DFT results

| formula | symmetry | system | theory | remark | change in unrelaxed cleavage energy per Te atom with respect to the pristine crystal [eV] | ideal cleavage strength (rigid separation, estimated at the opening where the r2SCAN stress peaks) [GPa] | relative change in peak traction compared with the pure crystal, estimated at the r2SCAN peak opening [%] |
|---|---|---|---|---|---|---|---|
| Ir | Fm-3m | decohesion at a (111) layer of tellurium atoms substituting for iridium, Te areal density 3.91 nm⁻², i.e. 1 per 4 in-plane primitive cells, uncharged cell, interlayer spacing 2.22 Å at the cut | RPBE on rescaled r²SCAN geometries | not checked against measurements | -1.92 | 26.5 | -28.8 |